First-principles data

Calculations on GaGe2Ni9 (P4/mmm, no. 123) with DFT (r2SCAN) yield a theoretical E_gap of 0.00 eV.
With hybrid DFT (HSE06), we obtain for NbO4W (Cmmm, no. 65) a highest W on-site moment magnitude within atom-centered spheres of 1.30 μ_B.